Computed values

* copper oxide CuO2 (space group R-3m, no. 166), sheet, 2-layer slab: rev-vdW-DF2 calculated E_gap 0.00 eV
* Mo5RuPtAl (space group Pmm2), neutral H interstitial, 32-atom cell: r²SCAN DOS within ~0.4 eV of E_F 0.574 states/eV per atom